Computed values

[transition-state theory on optB88-vdW//r²SCAN+rVV10] clean W(110) surface, reaction HfCp(OMe)3 → C8H13HfO3* + H* (by C-H scission; HfCp(OMe)3 = (cyclopentadienyl)trimethoxohafnium) at a full inhibitor layer of acetic acid (bound by AcOH → C2H3O2* + ½ H2; 7.4 per nm²), less one molecule per cell,, surface cell area 1.48 nm², p = 10 Pa (remark: not checked against measurements; with estimated vibrations): lg(k/s⁻¹) for the reaction starting from the adsorbed state, 250 °C = -9.2